Calculations on KYP2O6 [P-31c] with DFT (r2SCAN) yield an energy of formation of -2.81 eV/atom.